DFT results

AsS2 [P21, no. 4]
functional: HSE06 hybrid DFT
theoretical minimum direct band gap: 2.06 eV
theoretical band gap including spin-orbit coupling: 2.05 eV

MoHfS2 [R3m, no. 160]
functional: rev-vdW-DF2
total magnetic moment per atom: 0.00 μB/atom

Be3V2O8 [P-4], (101) surface
functional: r2SCAN meta-GGA
remark: may be polar
surface energy σ: 0.63 J m⁻²

TiMgCu2Se4 [P-42m, no. 111], temperature: 300
functional: Boltzmann equation in PET-MAD, on a structure that the potential relaxed and DFT didn't
relative weight of the Wigner coherence term in κ_lat at 300 K (BTE with an ML interatomic potential): 0.98 %
τ_4ph⁻¹/τ_tot⁻¹ for heat-carrying phonons at T = 300 K (machine-learned potential, Boltzmann equation): 15.3 %
Λ_50 at 300 K (phonon BTE, MLIP): 93.2 nm
κ_ph(300 K) along a from Boltzmann transport with a machine-learned force field: 5.52 W m⁻¹ K⁻¹
lattice thermal conductivity along the b axis at 300 K from the Boltzmann transport equation with a machine-learning potential: 5.52 W m⁻¹ K⁻¹
κ_L,c(300 K) from MLIP + phonon BTE: 5.03 W m⁻¹ K⁻¹